Crystal	Symmetry	Method	Remark	Slowest magnon speed [km/s]
Ti$_6$CuZn$_5$	Cmmm, no. 65	DFT-r2SCAN	-	44
CrRuZn	I4mm, no. 107	DFT-r2SCAN	-	36
Mg3MnN3	P63/mmc	DFT-r2SCAN	-	2.3
Sr3ZnRu2O9	P21/c	DFT-r2SCAN	-	17
NaTlMoBr$_6$	P$\bar{3}$1c, no. 163	r2SCAN+U+rVV10	-	7.7
Li$_5$VO$_4$	P$\bar{1}$, no. 2	DFT-r2SCAN	-	1.2
ZrVSn	P4/nmm, no. 129	DFT-r2SCAN	The state that began with all its spins parallel has lost its moments, and lies 123 meV per spin above this order in r2SCAN, which is far less than parallel spins do in the model. So its spins don't follow the model, and none of these values can be relied on	71
Sr$_2$CoInO$_5$	Cmc2$_1$, no. 36	DFT-r2SCAN	-	0.45